Calculated properties

| Formula | Symmetry | System | Functional | Remark | Result |
|---|---|---|---|---|---|
| CoMn5 | Pmmm, #47 | - | DFT (r2SCAN) | - | density of states within about 0.2 eV of the Fermi energy 0.924 states/eV per atom |
| In3Cu2Ti3 | P-62m, #189 | +1.6% biaxial strain in the (0001) plane, other dimensions held | hybrid DFT (HSE06) | - | density of states within about 0.2 eV of the Fermi energy 0.377 states/eV per atom; spin polarization ratio near the Fermi energy -74.83 %; largest local spin magnetic moment μ_spin 0.303 Bohr magnetons |
| LiNi2Co | P4/mmm, #123 | on the lattice of CoNi2Zn | DFT-LDA | - | density of states within about 0.2 eV of the Fermi energy 0.803 states/eV per atom; average electron speed at the Fermi level 3.111 10⁵ m/s; spin polarization ratio near the Fermi energy -57.21 %; largest local spin magnetic moment μ_spin 1.568 Bohr magnetons |
| SbSiSe | P4/nmm, #129 | - | hybrid DFT (HSE06) | - | density of states within about 0.2 eV of the Fermi energy 0.490 states/eV per atom |
| AlV2B2 | Cmmm, #65 | on the lattice of Mn2AlB2 | DFT (PBEsol) | - | density of states within about 0.2 eV of the Fermi energy 0.871 states/eV per atom; spin polarization ratio near the Fermi energy -0.17 %; largest local spin magnetic moment μ_spin 0.179 Bohr magnetons |
| ordered Al2S2Se0.5Te0.5 | C2/m, #12 | on the lattice of Ga4S4SeTe | WC | - | density of states within about 0.2 eV of the Fermi energy 0.205 states/eV per atom |
| rutile vanadium dioxide | P42/mnm, #136 | +2.25% shear strain between [110] and [001] | MS-B86bl | - | density of states within about 0.2 eV of the Fermi energy 0.437 states/eV per atom; spin polarization ratio near the Fermi energy 100 %; largest local spin magnetic moment μ_spin 1.125 Bohr magnetons |
| B20 chromium monogermanide | P213, #198 | -1.5% uniaxial strain along [111] | DFT-LDA | - | density of states within about 0.2 eV of the Fermi energy 0.942 states/eV per atom; spin polarization ratio near the Fermi energy 33.29 %; largest local spin magnetic moment μ_spin 0.886 Bohr magnetons |
| Ca2Ir3As4 | P4mm | -1.5% uniaxial strain along [001] | DFT (r2SCAN) | - | density of states within about 0.2 eV of the Fermi energy 0.351 states/eV per atom; E_strain 1.485 meV atom⁻¹; uniaxial normal stress (compression negative) -1.772 GPa |
| Lu4CO3 | Cmmm, #65 | -3% biaxial strain in the (001) plane | DFT (r2SCAN) | - | density of states within about 0.2 eV of the Fermi energy 0.236 states/eV per atom; half-trace of the in-plane stress tensor (compression negative) -11.73 GPa |
| Al4Pt2Ta2Nb | C222, #21 | at 4 GPa | rev-vdW-DF2 | - | density of states within about 0.2 eV of the Fermi energy 0.809 states/eV per atom |
| CoNiSi | P63/mmc | - | optB88-vdW | doubtful: the average over energy may be far from the value at the Fermi level itself, and can even change the other way | density of states within about 0.2 eV of the Fermi energy 0.715 states/eV per atom |
| Ta3Ru3Ga2 | R3m | - | r2SCAN-L | - | density of states within about 0.2 eV of the Fermi energy 0.635 states/eV per atom |
| Al4Fe5Mn | P4/mmm, #123 | - | DFT (PBEsol) | doubtful | density of states within about 0.2 eV of the Fermi energy 1.116 states/eV per atom; spin polarization ratio near the Fermi energy 32.51 %; largest local spin magnetic moment μ_spin 1.854 Bohr magnetons; MAE per atom (> 0 for easy axis) -0.010 meV atom⁻¹; K_MCA (> 0 for an easy axis) -0.146 MJ/m³; atomic orbital magnetic moment (most magnetic element) 0.013 Bohr magnetons |
| SnZnCu2STe3 | Cm, #8 | - | MS0 | - | density of states within about 0.2 eV of the Fermi energy 0.058 states/eV per atom |
| Al2W2Ti | P4/mbm, #127 | - | optB88-vdW | - | density of states within about 0.2 eV of the Fermi energy 0.378 states/eV per atom |
| Mo3Ag | Pm-3n | on the lattice of Mo3Ir | DFT (r2SCAN) | - | density of states within about 0.2 eV of the Fermi energy 0.726 states/eV per atom |
| Mn2Sc | Fd-3m, #227 | on the lattice of ScOs2 | PBEsol+SOC | - | density of states within about 0.2 eV of the Fermi energy 1.594 states/eV per atom; largest local spin magnetic moment μ_spin 0.667 Bohr magnetons; largest magnitude of the atomic orbital moment μL 0.016 Bohr magnetons |
| ordered ZrRhGa0.5Al0.5 | P-6m2, #187 | - | DFT (r2SCAN) | - | density of states within about 0.2 eV of the Fermi energy 0.600 states/eV per atom |
| Ru2Co3 | P4/mmm, #123 | - | r2SCAN+rVV10 | - | density of states within about 0.2 eV of the Fermi energy 1.115 states/eV per atom; spin polarization ratio near the Fermi energy -22.23 %; largest local spin magnetic moment μ_spin 1.972 Bohr magnetons |
| Hf2MgB6 | P6/mmm, #191 | on the lattice of MgNb2B6 | DFT (r2SCAN) | - | density of states within about 0.2 eV of the Fermi energy 0.142 states/eV per atom |
| PtFeMnTi | F-43m, #216 | - | rVV10 | - | density of states within about 0.2 eV of the Fermi energy 0.507 states/eV per atom; average electron speed at the Fermi level 2.931 10⁵ m/s; spin polarization ratio near the Fermi energy 45.57 %; Hill shear modulus 52.24 GPa; polycrystalline Young's modulus (Hill) 142.4 GPa; elastic modulus C11 208.2 GPa |
| Zn2AgHf | Fm-3m, #225 | on the lattice of LaAgZn2 | MS2 | - | density of states within about 0.2 eV of the Fermi energy 0.520 states/eV per atom; average electron speed at the Fermi level 5.397 10⁵ m/s |
| Mo3GeSi5 | I4mm, #107 | +1% biaxial strain in the (110) plane | optPBE-vdW | - | density of states within about 0.2 eV of the Fermi energy 0.112 states/eV per atom; E_strain 3.920 meV atom⁻¹; half-trace of the in-plane stress tensor (compression negative) 4.422 GPa |
| Y4AsSb2Se | P2/m, #10 | - | DFT-LDA | - | density of states within about 0.2 eV of the Fermi energy 0.234 states/eV per atom |
| FeMn3Pt4 | I4/mmm, #139 | - | DFT (r2SCAN) | not the ground state | density of states within about 0.2 eV of the Fermi energy 0.397 states/eV per atom; spin polarization ratio near the Fermi energy -42.57 %; Hill shear modulus 76.28 GPa; polycrystalline Young's modulus (Hill) 201.1 GPa; elastic modulus C11 308.8 GPa; elastic modulus C12 85.45 GPa |
| Cd3Au4Nb2 | P-3m1, #164 | on the lattice of Zr2Au4Cd3 | SOGGA | - | density of states within about 0.2 eV of the Fermi energy 0.617 states/eV per atom |
| Al6AgCoRu2 | Amm2, #38 | - | MS1 | - | density of states within about 0.2 eV of the Fermi energy 0.347 states/eV per atom |
| Nb4O5 | I4/m | - | DFT (r2SCAN) | - | density of states within about 0.2 eV of the Fermi energy 0.344 states/eV per atom |
| Au7Si | Fm-3m, #225 | - | DFT (r2SCAN) | - | density of states within about 0.2 eV of the Fermi energy 0.265 states/eV per atom |
| MoTa3Si2 | Fmm2, #42 | - | DFT-LDA | - | density of states within about 0.2 eV of the Fermi energy 0.800 states/eV per atom |
| Al5Ti4Ir | P4/mmm, #123 | - | DFT-LDA | - | density of states within about 0.2 eV of the Fermi energy 0.826 states/eV per atom |